Computed values

Within PET-MAD-S 1.6 (machine-learned potential), Sc2Sn5Ge in Amm2 is found to have an elastic Debye temperature of 210.3 K.
The point defect La_Al⁰ (4-fold site) in La2Pt4Al3Sn in #115 (30-atom cell) was studied in PBEsol, where its density of states within about 0.4 eV of the Fermi level equals 0.587 states/eV per atom.